- FeCoCu [P3m1]: rSCAN electronic density of states near the Fermi level (within about 0.2 eV) 1.009 states/eV per atom, mean Fermi speed 2.709 10⁵ m/s, spin polarisation in the vicinity of the Fermi level -72.93 %, maximum local spin moment 2.712 μ_B
- hexagonal Mn4 S2 Se1 Te1 [P-6m2, #187]: AM05 (remark: not the ground state) electronic density of states near the Fermi level (within about 0.2 eV) 0.816 states/eV per atom, spin polarisation in the vicinity of the Fermi level -4.81 %, maximum local spin moment 3.574 μ_B
- tetragonal Bi2 Mn1 Y1 [I4/mmm, #139]: PBE electronic density of states near the Fermi level (within about 0.2 eV) 0.516 states/eV per atom, spin polarisation in the vicinity of the Fermi level -42.18 %, maximum local spin moment 3.821 μ_B
- In2Se2HI [Pmm2]: PBE+D3(BJ) electronic density of states near the Fermi level (within about 0.2 eV) 0.521 states/eV per atom
- tetragonal O5 V2 [I4/mmm, #139], under an applied pressure of 10 GPa: r²SCAN electronic density of states near the Fermi level (within about 0.2 eV) 0.218 states/eV per atom
- hexagonal Ga1 Te1 [P63/mmc, #194], using the GaSe cell parameters: PBE+D3(BJ) electronic density of states near the Fermi level (within about 0.2 eV) 0.048 states/eV per atom
- hexagonal C1 Hf1 In1 Zr1 [P-6m2, #187], using the ZrTiInC cell parameters: LAK electronic density of states near the Fermi level (within about 0.2 eV) 0.244 states/eV per atom
- Cd3Zn3Ga2 [Amm2]: PBEsol (remark: doubtful) electronic density of states near the Fermi level (within about 0.2 eV) 0.280 states/eV per atom
- tetragonal Hf1 Mo4 Nb1 Ta2 [P4/mmm, #123]: r²SCAN electronic density of states near the Fermi level (within about 0.2 eV) 0.946 states/eV per atom
- monoclinic Au1 Pt1 [Pm, #6]: LAK electronic density of states near the Fermi level (within about 0.2 eV) 0.703 states/eV per atom
- FeSi [Pm-3m]: revPBE (remark: doubtful) electronic density of states near the Fermi level (within about 0.2 eV) 0.247 states/eV per atom
- cubic Fe1 Mo1 O6 Sr2 [Fm-3m, #225]: PBEsol electronic density of states near the Fermi level (within about 0.2 eV) 0.162 states/eV per atom, spin polarisation in the vicinity of the Fermi level -98.11 %, maximum local spin moment 3.525 μ_B